SevenNet-0 (machine-learned potential) gives the neutral v_{Pd} defect in intermetallic MgLaPd₂ (R3̄m, rhombohedral) (64-atom cell, from the pure elements) a ΔE_f of 1.52 eV.
r²SCAN+SOC gives a neutral Pd vacancy (site 1 of 2) in Ti2WPd3Ge3 (Amm2) (36-atom cell, from the pure elements) (remark: doubtful: it includes the strain energy of another functional's geometry) a ΔE_f of 1.27 eV.
DFT-PBEsol predicts that the neutral v_{Mg} defect in MgZn₂O₃ (magnesium zinc oxide) (P3̄m1, trigonal) (24-atom cell, from the pure elements) (remark: doubtful) has a ΔE_f of 7.02 eV.
mBEEF predicts that the neutral Sn_{Pt} defect (site 2 of 2) in intermetallic La₅Pt₂Sn (Fmmm, orthorhombic) (32-atom cell, from the pure elements) (remark: doubtful: it includes the strain energy of another functional's geometry) has a ΔE_f of 1.01 eV.
MACE-MPA-0 (machine-learned potential) gives the neutral Mg_{Pd} defect (site 1 of 4) in intermetallic Mg₂Pd₉Au (P4/mmm, tetragonal) (24-atom cell, from the pure elements) a ΔE_f of -1.92 eV.
OFR2 gives the neutral v_{Sc} defect (site 1 of 3) in Sc₇P₃ (scandium phosphide) (P6₃mc, hexagonal) (40-atom cell, Sc-rich) (remark: doubtful: it includes the strain energy of another functional's geometry) a ΔE_f of 2.70 eV.
DFT-r2SCAN gives a neutral Ge vacancy (site 3 of 3) in Sn2Ge3Si7 (Pm) (24-atom cell, from the pure elements) (remark: doubtful) a ΔE_f of 2.55 eV.
DFT-PBEsol predicts that the neutral In_{Sc} defect in intermetallic Sc₂Pt₂In (P4/mbm, tetragonal) (30-atom cell, from the pure elements) has a ΔE_f of 1.65 eV.
MACE-MPA-0 (machine-learned potential) gives the neutral Ga_{Rh} defect (next to 4 Ga and 8 Rh) in intermetallic CrRh₆Ga (P4/mmm, tetragonal) (32-atom cell, from the pure elements) a ΔE_f of -0.38 eV.
DFT (LDA) predicts that a neutral C vacancy in V3SiC (Pnma) (40-atom cell, from the pure elements) (remark: doubtful: it includes the strain energy of another functional's geometry) has a ΔE_f of 2.29 eV.
PET-OMat-S (machine-learned potential) predicts that a neutral Ge vacancy (site 1 of 5) in Sn3Ge5Se5Te3 (Pm) (32-atom cell, from the pure elements) (remark: doubtful: it includes the strain energy of another functional's geometry) has a ΔE_f of 0.58 eV.
DFT-PBEsol predicts that the neutral Ge_{Sn} defect in SnPtGe (tin platinum germanide) (F4̄3m, cubic) (24-atom cell, from the pure elements) has a ΔE_f of 0.23 eV.
DFT-r2SCAN predicts that the neutral Sc_{Y} defect (6-fold site) in Y₃ScO₆ (yttrium scandium oxide) (Cmc2₁, orthorhombic) (40-atom cell, from the pure elements) has a ΔE_f of 0.33 eV.
DFT-HSE06 predicts that the neutral v_{Ti} defect (15-fold site) in intermetallic Ti₃Fe (Cmcm, orthorhombic) (24-atom cell, Fe-rich) (remark: doubtful: it includes the strain energy of another functional's geometry) has a ΔE_f of 2.90 eV.
DFT-HSE06 gives the neutral Sᵢ defect in Ta₂NbIn₂S₆ (tantalum niobium indium sulfide) (C2, monoclinic) (33-atom cell, from the pure elements) (remark: doubtful: it includes the strain energy of another functional's geometry) a ΔE_f of 0.95 eV.
SCAN+rVV10 gives the neutral v_{N} defect (next to 4 Hf and 2 Sc) in ScHf₃N₄ (scandium hafnium nitride) (Pm3̄m, cubic) (32-atom cell, from the pure elements) (remark: doubtful: it includes the strain energy of another functional's geometry) a ΔE_f of 4.50 eV.
PET-MAD-S 1.6 (machine-learned potential) predicts that the neutral Pb_{Sn} defect in Pb₃Se₃SnTe (Amm2, orthorhombic) (32-atom cell, from the pure elements) has a ΔE_f of -0.52 eV.
r²SCAN+rVV10+SOC gives the neutral v_{Th} defect in intermetallic ThPdPb (F4̄3m, cubic) (24-atom cell, from the pure elements) (remark: doubtful) a ΔE_f of 4.77 eV.
DFT-r2SCAN gives the neutral Agᵢ defect in AgBO₂ (C2/m, monoclinic) (32-atom cell, from the pure elements) a ΔE_f of 2.23 eV.
PET-MAD-S 1.6 (machine-learned potential) gives the neutral v_{Ge} defect (5-fold site) in LaRuGe₃ (lanthanum ruthenium germanide) (I4mm, tetragonal) (25-atom cell, from the pure elements) a ΔE_f of 1.94 eV.
DFT-HSE06 predicts that the neutral Hᵢ defect in intermetallic MgZr₂In (I4/mmm, tetragonal) (32-atom cell, from the pure elements) (remark: doubtful: it includes the strain energy of another functional's geometry) has a ΔE_f of -0.73 eV.
OFR2 gives the neutral v_{Pt} defect (site 3 of 5) in intermetallic TiPt₁₂In₃ (P4/mmm, tetragonal) (32-atom cell, from the pure elements) (remark: doubtful: it includes the strain energy of another functional's geometry) a ΔE_f of 1.35 eV.
r²SCAN+SOC predicts that the neutral C_{As} defect in AsC₂Hf₄In (P6̄m2, hexagonal) (32-atom cell, from the pure elements) (remark: doubtful: it includes the strain energy of another functional's geometry) has a ΔE_f of 2.80 eV.
DFT-r2SCAN gives the neutral La_{In} defect (12-fold site) in intermetallic LaAuIn₅ (P4/mmm, tetragonal) (28-atom cell, from the pure elements) (remark: doubtful) a ΔE_f of -0.03 eV.
DFT-HSE06 predicts that the neutral v_{S} defect (site 1 of 2) in S₂SeSiY₄ (P2/m, monoclinic) (32-atom cell, from the pure elements) (remark: doubtful: it includes the strain energy of another functional's geometry) has a ΔE_f of 4.74 eV.
r²SCAN+D3(BJ)+SOC predicts that a neutral In-on-Ga antisite (5-fold site) in Sc3In3Ga2N8 (Cm) (48-atom cell, from the pure elements) (remark: doubtful: it includes the strain energy of another functional's geometry) has a ΔE_f of 0.26 eV.
GAM gives the neutral v_{Ru} defect in intermetallic Hf₂RuZn (P4/mmm, tetragonal) (32-atom cell, from the pure elements) a ΔE_f of 3.56 eV.
MS-B86bl gives a neutral Mg-on-In antisite in Mg3ZnIn2 (P4/mmm) (24-atom cell, from the pure elements) (remark: doubtful: it includes the strain energy of another functional's geometry) a ΔE_f of 0.13 eV.
DFT-r2SCAN predicts that the neutral Csᵢ defect in Cs₂AgAs (cesium silver arsenide) (Cmcm, orthorhombic) (32-atom cell, from the pure elements) (remark: doubtful) has a ΔE_f of 2.36 eV.
SG4 predicts that the neutral Zn_{Cd} defect in Cd₂SSe₄Zn₃ (C2, monoclinic) (40-atom cell, from the pure elements) (remark: doubtful: it includes the strain energy of another functional's geometry) has a ΔE_f of -0.05 eV.
DFT-HSE06 predicts that the neutral v_{Si} defect (site 1 of 4) in C₅Ge₃Si₄Sn₄ (P1, triclinic) (32-atom cell, from the pure elements) (remark: doubtful: it includes the strain energy of another functional's geometry) has a ΔE_f of -0.55 eV.
DFT-PBEsol predicts that the neutral Bᵢ defect in intermetallic LaIr₃Zn₂ (P6/mmm, hexagonal) (36-atom cell, from the pure elements) has a ΔE_f of 0.00 eV.